First-principles data

Crystal	System	Theory	Remark	¹⁷O quadrupolar coupling constant C_Q [MHz]	Quadrupole asymmetry parameter η
low-density a-InGaZnO4 model with ρ = 4.75 g·cm⁻³	O atom (bonded to 1 In and 2 Zn; 3.49 Å from the defect) at interstitial H (charge -1; as a hydroxyl; nearest metals Ga at 2.4 Å, In at 2.5 Å, In at 2.6 Å, In at 2.8 Å and Ga at 3.0 Å)	r2SCAN	such values missed their lab check; a learned potential made the glass; it may ionize in a larger cell; metals trap two of the electrons, and in HSE06 such forms are almost never as stable as charge +1	5.67	0.31